Simulation summary

- hydroxylated (-111) face of monoclinic-phase HfO2 bearing 2.3 terminal and 2.3 bridging OH groups per square nanometer, surface Hf atom (bonded to 6 O, and to Cl of the adsorbate; 1.9 Å below the adsorbate-free surface's top heavy atom; one of 2 alike) beside intact adsorbed MoOCl4, coverage 0.76 × 10¹⁴ cm⁻²: r2SCAN on r2SCAN+rVV10 geometries (remark: partly dissociated, with a bond stretched by over 18%; a bond of the surface opens) ground-state QTAIM charge of Hf 2.64 e, QTAIM charge of Hf in the presence of the core hole, including the hole's charge 2.77 e, difference between the highest and lowest initial-state Hf 4f7/2 shifts of like atoms 0.26 eV
- α-cristobalite SiO2(101) surface with 4.9 single silanol groups per nm², Hf atom (in C6H19GaHfN3O2; bonded to O and 3 N) of the adsorbed product of the step Ga-O-H* + Hf(NMe2)4 → Ga-O-Hf(NMe2)3* + HNMe2 (earlier: GaMe3 binds at O-H and loses Me as CH4, then H2O replaces the grafted group's Me with OH, releasing CH4 (twice)), coverage 0.61 × 10¹⁴ cm⁻²: r2SCAN on r2SCAN+rVV10 geometries (remark: the product may have lower forms) ground-state QTAIM charge of Hf 2.37 e, QTAIM charge of Hf in the presence of the core hole, including the hole's charge 2.40 e, extra electrons in the adsorbate's Bader volumes with the core hole relative to the ground state (overestimate of charge transfer) 0.10